Calculated properties

Zr4GaC2Bi (P-6m2) / DFT-r2SCAN / states at the Fermi level per eV per atom of its element (Zr 4d): 0.39 / states at the Fermi level per eV per atom of its element (Ga 4s): 0.018 / states at the Fermi level per eV per atom of its element (Ga 4p): 0.14 / states at the Fermi level per eV per atom of its element (C 2p): 0.043 / states at the Fermi level per eV per atom of its element (Bi 6s): 0.020 / states at the Fermi level per eV per atom of its element (Bi 6p): 0.39
TaMnRuIr (F-43m) / DFT-r2SCAN / states at the Fermi level per eV per atom of its element (Ta 5d): 0.13 / states at the Fermi level per eV per atom of its element (Mn 3d): 0.086 / states at the Fermi level per eV per atom of its element (Ru 4d): 0.072 / states at the Fermi level per eV per atom of its element (Ir 5d): 0.049
Ca2NiAu3Al4 (P-4m2) / DFT-r2SCAN / states at the Fermi level per eV per atom of its element (Ca 3d): 0.45 / states at the Fermi level per eV per atom of its element (Ni 3d): 0.61 / states at the Fermi level per eV per atom of its element (Au 5d): 0.097 / states at the Fermi level per eV per atom of its element (Al 3p): 0.51
TlAg2MnCl6 (P1) / r2SCAN+U+rVV10 / states at the Fermi level per eV per atom of its element (Tl 6s): 0.008 / states at the Fermi level per eV per atom of its element (Tl 6p): 0.004 / states at the Fermi level per eV per atom of its element (Ag 4d): 0.36 / states at the Fermi level per eV per atom of its element (Mn 3d): 0.040 / states at the Fermi level per eV per atom of its element (Cl 3p): 0.18